Simulation summary

BLYP gives rock-salt ZrN [Fm-3m, #225] a density of states within about 0.2 eV of the Fermi energy of 0.359 states/eV per atom and a Fermi velocity averaged over the Fermi surface of 9.621 10⁵ m/s.
PBEsol predicts that CoAuNi2Si4 [Pm, #6] ((001) in-plane biaxial strain of -1%) has a density of states within about 0.2 eV of the Fermi energy of 0.307 states/eV per atom, a strain energy of 2.250 meV atom⁻¹ and an average in-plane stress (σ_xx + σ_yy)/2 (tensile > 0) of -2.793 GPa.